Simulation summary

## α-cristobalite SiO2(101) with 4.9 single Si-OH groups per nm², reaction O-VO(OiPr)2* + H2O + H2O → O-VO(OH)(OiPr)* + iPrOH + H2O (co-reactant's ligand exchange; following O-H* + VO(OiPr)3 → O-VO(OiPr)2* + iPrOH; the grafted V is bonded to one O of the surface), 1.63 nm² slab cell
r²SCAN+rVV10 results
lower limit of the transition-state imaginary frequency: 306 cm-1

## aminated (001) surface of monoclinic HfO2 with 3.8 bridging NH2 and 3.8 bridging OH groups per nm², surface N atom (bonded to 2 H, and to O of the adsorbate; donating an H bond to O; 2.0 Å above the adsorbate-free surface's top heavy atom) beside reacted O3 (split into HO2 (with H from the slab, on Hf) and H2NO (with NH2 from the slab, with no bond to the surface)), areal coverage of 0.95 per square nanometer
r²SCAN+rVV10 results
remark: the surface is metastable, as it has a lower form; other products may be lower
N-H bond length (min): 1.03 Å
maximum bond distance r_max(N–H): 1.08 Å
r(N_surf–O_ads): 1.22 Å
H-to-acceptor separation in the H bond donated to oxygen: 1.54 Å